Simulation summary

## tetragonal RbCdIn$_{6}$ (P4/mmm, tetragonal)
r2SCAN results
ε′(633 nm): -6.9
dielectric loss factor ε″ at 633 nm wavelength: 18